the dissociation of adsorbed CHOH into adsorbed CH and OH on the Al-terminated Ni₂Al₃(101̄1) surface was studied in optB88-vdW//rev-vdW-DF2 (remark: the same calculation in rev-vdW-DF2 missed its lab check), where its E_a from the adsorbed reactant equals 0.22 eV.
Substitutional Hf on the Y site in cubic Y₂O₃ (charge 0, spin 1/2, on the Y site with 6 O at a mean 2.28 Å, about C1 symmetry, nucleus: Y with 6 O at 2.27 to 2.36 Å, 3.82 Å from the atom with the most spin) was studied in HSE06 (remark: hardly checked against measurements for such a metal; the orbital term is left out, and may be large; the isotropic part lacks core polarization), where its ⁸⁹Y principal hyperfine coupling constant (smallest in magnitude) equals -27.6 MHz, its intermediate-magnitude principal component of A(⁸⁹Y) equals -27.6 MHz and its largest-magnitude principal value of the ⁸⁹Y hyperfine tensor equals -31.7 MHz.
Substitutional Ag on the Si site in zinc-blende Si₀.₅Ge₀.₅ in F4̄3m, cubic (an ordered alloy, charge -2, spin 1/2, about C1 symmetry, nucleus: Ge with 3 Si at 2.37 to 2.39 Å and 1 Ag at 2.49 Å, with the most spin) was studied in HSE06, where its Voronoi spin population of the atom equals 0.266 electrons, its N_s↑ − N_s↓ in the atom's PAW sphere equals 0.027 electrons and its integrated p spin density inside the atomic PAW sphere equals 0.137 electrons.
Pt on Si's site next to Se on Si's site in diamond cubic Si in Fd-3m (in its lowest form at each charge) was studied in DD-r2SCAN, where its relaxation volume in charge state +1 with the Fermi level at the valence band maximum equals 2.6 Å^3, its charge-state +1 relaxation volume, Fermi level pinned to the conduction band edge equals -0.1 Å^3, its lower bound over defect orientations of the formation energy change per unit tensile biaxial strain in the (001) plane, charge +1, Fermi level at VBM equals -69 meV/%, its maximum dE_f/dε over defect orientations for biaxial tensile strain in the (001) plane, q = +1, E_F at the VBM equals 4 meV/%, its strain sensitivity of the defect formation energy under [110] uniaxial tensile stress, signed minimum over orientations (q = +1, Fermi level at VBM) equals -58 meV/% and its max. dE_f/dε over orientations (uniaxial stress ∥ [110], tensile ε > 0, q = +1, E_F = E_VBM) equals 62 meV/%.
Within ωB97M-V/SMD//B3LYP-D4, the second transition state in the aqueous cleavage of the Si-O bond of Si(CH2OH)(OH)2-OSiH3 (a cluster model of a low-k film or a silane's monolayer) by HF with H3O⁺ (3 further explicit waters, etchant at 1 mol/L, its parts already together, associative path; at this point: H transfer) is found to have a WBI of the Si–O bond to the leaving group of 0.43, a partial charge on the central Si from IAO population analysis of 1.81 e and an IAO charge on the leaving O of -0.92 e.
Substitutional Au on the Al site in AlN (q = -1, S = 1/2, approximately C_3v symmetry) was studied in DD-PBE0 on HSE06 geometries, where its total net spin on aluminum atoms equals 0.02 electrons, its total net spin on gold atoms equals 0.40 electrons and its total net spin on nitrogen atoms equals 0.58 electrons.
Within LAK on r2SCAN geometries, an O atom (bonded to 3 Ga; 3.53 Å from the defect) at an O vacancy (charge +2; the missing O was bonded to 2 Ga and 1 Zn; nearest metals Ga at 2.7 Å, Ga at 3.2 Å, Ga at 3.3 Å, Zn at 3.4 Å and Ga at 3.5 Å) in amorphous Ga-Zn oxide (Ga:Zn = 1:1) (remark: such values missed their lab check; a learned potential made the glass; includes a lasting rearrangement of the glass) is found to have a C_Q(¹⁷O) of 4.98 MHz.
Within HISS, substitutional C on the O site in hexagonal La₂O₃ (M_tot = 1 μ_B at q = -1, M_tot = 0 μ_B at q = -2) (remark: the host also self-traps holes; such values missed their lab check) is found to have an emission linewidth at 0 K for hole capture by the -2 charge state of 0.42 eV.